Simulation summary

Ta2La3N6 in I4/mmm, (101) surface, 11.9 Å film / r²SCAN / average DOS within approximately ±0.2 eV of the Fermi level 0.153 states/eV per atom